First-principles data

1. MoO<sub>2</sub>I<sub>2</sub> + TiCl<sub>4</sub> → MoO<sub>2</sub>ClI + TiCl<sub>3</sub>I ligand-exchange transition state in the gas phase, singlet path, step 2 of 2: ωB97X-D3(BJ) Mo-I bond length (bond that breaks during the reaction) 3.23 Å, MBO of the Mo–I bond that breaks in the reaction 0.29, Ti-Cl bond length (bond that breaks during the reaction) 3.07 Å, MBO of the Ti–Cl bond that breaks in the reaction 0.15, d(Mo–Cl) for the bond formed by the reaction 2.31 Å, Mo–Cl Mayer BO (bond made in the reaction) 0.86
2. MoI<sub>4</sub> + H<sub>2</sub>O<sub>2</sub> → Mo(OOH)I<sub>3</sub> + HI (gas-phase protonolysis): ωB97X-D3(BJ) Mo–I interatomic distance for the bond that reacts in the first reactant 2.53 Å, first-reactant Mayer bond order for the Mo–I bond that undergoes reaction 1.28, Hirshfeld charge of Mo in the first reactant 0.34 e, d(H–O) of the reacting bond in the second reactant 0.97 Å, Mayer bond order of the reacting H-O bond in the second reactant 0.98